Calculated properties

At the PW6B95-D3(BJ)//ωB97X-D3(BJ) level, the gas-phase abstraction TiCpCl3 + SiCl3 → TiCpCl2 + SiCl4 (remark: the same calculation in ωB97M-V missed its lab check on activation energies) shows an enthalpy of activation at 298 K (doublet pathway, from separated reactants) of -25.7 kJ mol⁻¹.

According to PBEsol on HSE06 geometries, Cl on O's site next to Mg on Al's site in alpha-Al2O3 (R-3c) (charge +1, spin 1/2, about C1 symmetry, nucleus: Al with 6 O at 1.82 to 2.03 Å, 1.86 Å from the atom with the most spin) (remark: this charge is never the stable one) has an aluminum-27 nuclear quadrupole coupling eQV_zz/h of -3.48 MHz and a site spin magnetisation (Voronoi-cell integration) of -0.005 electrons.

At the HSE06 on r2SCAN geometries level, an O atom (bonded to 2 Ga and 1 Zn; 3.04 Å from the defect) at an O vacancy holding one H (charge -1; as H on metal; the missing O was bonded to 1 In, 1 Ga and 2 Zn; nearest metals In at 1.6 Å, Ga at 1.6 Å, Zn at 2.5 Å, Ga at 2.9 Å and Zn at 2.9 Å) in a-InGaZnO (In:Ga:Zn = 1:1:2) (remark: such values missed their lab check; a learned potential made the glass; metals trap two of the electrons, and in HSE06 such forms are almost never as stable as charge +1) shows a ¹⁷O quadrupole coupling C_Q (eQV_zz/h) of 5.26 MHz.

According to r2SCAN, the Mn-O pair (Mn on Ru's site and interstitial O) in Ru (ruthenium) (P63/mmc) (96-site supercell, pair distance 1.80 Å, no shared host neighbors, O coordinated to 3 Ru) has a change in relaxation volume upon pair formation of -1.5 Å³, a largest displacement among the host lattice atoms of 0.32 Å, a partial charge on manganese from Bader analysis of 0.81 e, a d_min(Mn-Ru) of 2.52 Å, a Mn off-site displacement of 0.26 Å and a partial charge on oxygen from Bader analysis of -1.00 e.

At the LAK on r2SCAN geometries level, heavily Te-doped Si3Ge (P-4m2) with 0.694% substitution on the Si sublattice (2.5×10²⁰ cm⁻³) (ordered-alloy crystal, periodically repeated neutral dopant, C2v site next to 2 Si and 2 Ge, fixed undoped r2SCAN cell, no spin–orbit coupling) (remark: not checked against measurements) shows a theoretical EC − EV of the undoped host of 0.929 eV.

According to r2SCAN, Ti on Zr's site next to Y on Zr's site in monoclinic ZrO2 (P21/c) (charge -1) has a Q_O (Bader, single atom at r = 0.7 Å from the defect centre) of -1.22 e, a Q_O (Bader, single atom at r = 2.3 Å from the defect centre) of -1.27 e, a Q_O (Bader, single atom at r = 2.4 Å from the defect centre) of -1.24 e, a Q_O (Bader, single atom at r = 2.5 Å from the defect centre) of -1.37 e, an avg. Bader charge (2 O sites, 3.0 Å from defect center) of -1.33 e and a Q_O (Bader, single atom at r = 3.1 Å from the defect centre) of -1.31 e.

At the HSE06 ΔSCF level, an As atom (bonded to 1 O at 2.00 Å, 1 Ga at 2.51 Å and 1 In at 2.70 Å; bonded to the added O; 1.1 Å into the In0.5Ga0.5As from the interface) at an As dangling bond (backed by one Al, one Ga and one In) with added OH (charge 0; 0.6 Å into the In0.5Ga0.5As from the interface) in a stack of Al2O3 on As-terminated In0.5Ga0.5As(001) (remark: atoms' shifts narrowly missed their lab check; one small model of the interface; the alloy is an ordered stand-in) shows a shift in the arsenic 3d core-electron binding energy from its mean inside the pristine In0.5Ga0.5As of 1.20 eV.

At the PBEsol + harmonic transition-state theory on rescaled r2SCAN geometries and vibrations level, diffusion of interstitial N in Ta (tantalum) (Im-3m) (exposed to N2 at 1 bar, extrapolated from infinite dilution, ignoring compound formation) (remark: the same calculation in r2SCAN missed its lab check on diffusivities; beyond the dilute limit, so only a formal value) shows a common logarithm of the permeability coefficient in atoms per metre per second at 100 °C of 35.1, a common logarithm of the permeability coefficient in atoms per metre per second at 400 °C of 27.5 and a common logarithm of the permeability coefficient in atoms per metre per second at 800 °C of 24.1.

According to RPBE//r2SCAN+rVV10, the reaction O(surface) + 2 HF(g) → 2 F(surface) + H2O(g) on F-substituted anatase TiO2(001), with 10.9 O/nm² of the initially bare surface replaced by 2 F per O (1.28 nm² surface cell) (remark: not checked against measurements; a rebuilt layer, which a real surface needn't reach; the starting surface has a lower form) has an avg. reaction energy, zero to current coverage of -1.12 eV and a mean energy change of the reaction on going from 7.0 nm⁻² to this coverage of -0.66 eV.

At the optB88-vdW//rev-vdW-DF2 level, the reaction Ir(cod)(Cp)* → Ir(Cp)* + cod* on Ir(111) precovered with 5.6 NH per nm² (1.61 nm² cell, cod: 1,5-cyclooctadiene) (remark: the same calculation in rev-vdW-DF2 missed its lab check on clean surfaces' barriers; the layer has a lower arrangement that the search missed; the search may have missed a lower arrangement of the layer; DFT didn't follow the whole path; it binds differently on the clean surface; the clean surface's value is doubtful) shows a difference in gas-referenced transition-state energy between the covered and clean surfaces (covered − clean) of 0.45 eV.

According to binary-encounter-Bethe (BEB) theory on G0W0 levels//ωB97X-D3(BJ), gaseous CO (name: carbon monoxide) (remark: not checked against measurements) has an electron ionization (EI) cross-section peak energy of 97 eV.

At the r2SCAN level, a Zn atom (bonded to 4 O; 3.67 Å from the defect) at an O vacancy holding one H (charge +1; as H on metal; the missing O was bonded to 1 In and 2 Zn; nearest metals Zn at 1.9 Å, In at 1.9 Å, Zn at 2.4 Å, In at 3.4 Å and In at 3.5 Å) in a-InZnO (In:Zn = 2:1) (remark: not checked against measurements; a learned potential made the glass; without the cell's charged background, about 0.2 eV higher per unit of positive charge; with the core hole its sign may differ) shows an initial-state contribution to the Zn 1s binding energy shift from the average over Zn atoms in the defect-free film of -0.45 eV and an initial-state zinc 1s core-electron binding energy minus that of the same atom without the defect of -0.15 eV.

At the PBEsol ΔSCF on r2SCAN+rVV10 geometries level, a C atom (bonded to 3 H and C) of intact adsorbed AlMe2(OiPr) on fluorinated (-111) surface of monoclinic HfO2 with 18.3 F atoms per nm² (adsorption density 0.76 nm⁻²) (remark: not checked against measurements; the surface is metastable, as it has a lower form; a bond of the surface opens) shows a C 1s core-level shift (CLS) referenced to the C atom with 3 H and one C as neighbors in an isolated AlMe2(OiPr) molecule of 1.51 eV.

According to r2SCAN+rVV10, an N atom (in C8H26HfN4; bonded to 2 C and Hf; one of 2 alike) of reacted Hf(NMe2)4 (turned into C8H26HfN4 (with H2 from the slab, on O)) on (0001) face of AlN with three quarters of its outermost aluminum atoms bound to OH and the remainder to H2O (adsorption density 1.00 nm⁻²) (remark: the slab has an unscreened polarization field; the surface is metastable, as it has a lower form; other products may be lower) has a smallest bond length d(N–C) of 1.45 Å, a longest N–C bond of 1.46 Å, an internuclear distance of the nitrogen-hafnium bond of 2.08 Å and a vertical offset Δz from the highest non-H atom of the pre-adsorption surface of 4.4 Å.

At the ωB97X-D3(BJ) level, the exchange reaction GeH2(CH3)2(g) + Al(CH3)3(g) → GeH(CH3)3(g) + AlH(CH3)2(g) shows a ΔSr(T = 298 K, P = 1 bar) of 0.1 J/(mol K) and a ΔZPE_rxn of 0.0 kJ mol⁻¹.

At the ωB97M-V//ωB97X-D3(BJ) level, the gas-phase ion-pair formation e⁻ + TiCl3(hmds) → TiCl2(hmds)⁺ (rearranged) + Cl⁻ + e⁻ (hmds: bis(trimethylsilyl)amido) (remark: not checked against measurements) shows a thermochemical onset at 0 K of 6.93 eV.

According to LAK on r2SCAN geometries, cubic BN (F-43m) with Se on 6.25% of the N sites (5.3×10²¹ cm⁻³) (periodic array of neutral dopants, at the undoped r2SCAN lattice, no spin-orbit coupling) (remark: the same calculation in HSE06 missed its lab check) has an optical effective mass m*_opt from rigidly filling the undoped host's conduction band with as many electrons of 0.487 mₑ and an unscreened plasma energy Ep for an equal density of conduction electrons in the frozen band structure of the undoped crystal of 3.88 eV.

At the r2SCAN level, substitutional C at the O site in an amorphous HfO2 stack between TiN(001) electrodes (2.3 Å from the outermost electrode layer at interface 1, site with 2 Hf + 1 Ti nearest neighbours, areal density 8.6×10¹³ cm⁻²) (remark: one site in one model; includes another atom's leaving its site; includes a wider rearrangement of the stack; another form of the defect shifts it differently; only its sign was checked against measurements) shows an electron Schottky barrier shift (positive if the effective work function rises) of 0.44 eV.

According to HSE06-D3(BJ)//r2SCAN+rVV10 with a ωB97M-V cluster correction, the reaction SnCl3* + H* → SnCl2* + HCl(g) (elimination from an adsorbed fragment; the group's Cl leaves with the other site's H) at two bonded surface atoms (Ge-SnCl3 and Ge-H) on otherwise H-covered Ge(110) (1.36 nm² cell) (remark: not checked against measurements; no saddle was found; the path's product lies well above the lowest) has an energy barrier of 2.18 eV.

According to r2SCAN, tin diffusion along the CSL heterointerface of Rh(111) and O-terminated low-quartz SiO2(0001) (coincidence-site match of 13:4 surface cells, θ = 13.9°, SiO2 strain -1.5%, -1.5%) (remark: this method missed its lab check; an idealized interface; metastable, as the host can rebuild around the defect; may depend on the cell's width) has a change in diffusion activation energy from bulk to boundary (direction of lowest activation energy) of -0.87 eV and an activation enthalpy of s·δ·Dgb relative to volume diffusion, lowest-energy direction of -1.79 eV.

According to r2SCAN+rVV10 on rev-vdW-DF2 geometries, an ordered monolayer of the phosphonic acid C6H7O3P (R-PO(OH)2 → RPO3* + H2, R = phenyl) on pristine Ag(111) (packing density 3.97 molecules/nm², 2 per supercell) (remark: not checked against measurements) has a monolayer formation energy per molecule from the uncoated substrate and the vapor (negative values favorable) of -0.38 eV and a bare-substrate work function of 4.55 eV.

According to r2SCAN+rVV10 with HSE06 band edges, the Ga_Mg defect in Mg3CdTe4 (P-43m) (ordered alloy, under the most favorable growth conditions for the defect, Δμ_Ga = -0.43 eV and Δμ_Mg = -1.66 eV relative to the elemental phases) (remark: not checked against measurements) has a defect formation energy ΔHD,q (q = +1, EF = EV) of -1.03 eV and a defect formation energy ΔHD,q (q = -1, EF = EV) of 3.23 eV.

According to optB88-vdW//rev-vdW-DF2, the reaction Ti(N(CH3)2)2Cl2* → Ti(N(CH3)2)2Cl* + Cl* on Si-terminated C54-TiSi2(111) precovered with 8.8 Cl per nm² (surface cell area 1.36 nm²) (remark: the same calculation in rev-vdW-DF2 missed its lab check on clean surfaces' barriers; the barrier may be too high, as the path starts above the reactants' lowest state; the saddle has no imaginary mode on a rigid slab; the surface itself rearranges; counts from the reactant's rearranged layer; the top may be too high, as its layer is in a higher form than the reactant's; the search may have missed a lower arrangement of the layer; may include a further rebuilding of the surface) has a transition-state energy referenced to the vapour-phase reactant of 1.07 eV.

At the rev-vdW-DF2 level, an ordered monolayer of the phosphonic acid C12H24F3O3P (R-PO(OH)2 → RPO3H* + ½ H2, R = 12,12,12-trifluorododecyl) on uncoated TiN(100) substrate (packing density 3.2 molecules/nm², 2 per supercell) shows a number of gauche defects in the chains of 0 per cell, an average number of bonds anchoring the adsorbate to the surface of 2 per molecule and a bond length ⟨r(O_mol–Ti_surf)⟩ of 2.09 Å.